[DFT (r2SCAN)] underdense amorphous InGaZnO4 of density 5.24 g/cm³, Zn atom (bonded to 4 O; 3.10 Å from the defect) at interstitial H (charge -1; as a hydroxyl; nearest metals Zn at 2.5 Å, In at 2.7 Å, In at 2.7 Å, Zn at 3.1 Å and In at 3.3 Å) (remark: such values missed their lab check; a learned potential made the glass; it may ionize in a larger cell; metals trap two of the electrons, and in HSE06 such forms are almost never as stable as charge +1; includes a lasting rearrangement of the glass): ⁶⁷Zn NMR quadrupolar coupling parameter C_Q = 22.2 MHz, electric-field-gradient (EFG) asymmetry η = 0.12